DFT results

The initial uptake of tetrakis(dimethylamido)hafnium after the inhibitor (dimethylamino)trimethylsilane (100 Pa; a full layer wherever it stays) on clean Co(0001) vs. amorphous HfO$_2$ with 6.7 OH/nm² (at 10 Pa precursor) was studied in transition-state theory on rev-vdW-DF2//r2SCAN+rVV10 (no better than guessing on published processes) (remark: this method missed its lab check on sticking probabilities; first steps on ideal surfaces, not a film's selectivity; one patch of a glass that a learned potential made; the limits are for a further step that takes 1 s or no time; this approach missed its lab check on selectivity; uptake on Co(0001) may be too high; uptake on HfO2 is rough), where its lower limit of log10 of the uptake rate on Co(0001) over that on HfO2 (150 °C) equals -6.4 and its upper limit of log10 of the uptake rate on Co(0001) over that on HfO2 (150 °C) equals 6.5.